Simulation summary

Crystal & Functional & Remark & Result \\
\hline
amorphous Al49Si40Sr11 oxynitride with 6% N & a learned potential & - & density (d) 2.842 g/cc; number density of atoms 74.746 atoms/nm³; average cation coordination number 4.456 \\
arsenic-tellurium-selenium glass (38 at.% As, 25 at.% Te and 37 at.% Se) & r²SCAN with HSE06's shift & a learned potential made the glass; this method failed a lab check: Tauc gap, between like materials & calculated E_g (Tauc) 1.051 eV \\
non-crystalline cobalt-molybdenum-phosphorus (71 at.% Co, 8 at.% Mo and 21 at.% P) & r2SCAN & a learned potential made the glass & volumetric mass density 8.29 g/cc \\
ITZO glass (Zn:In:Sn = 79:13:8) & r²SCAN+rVV10 & a learned potential made the glass & c_v (harmonic, 500 K) 0.520 J/(g K); c_v (harmonic, 600 K) 0.533 J/(g K) \\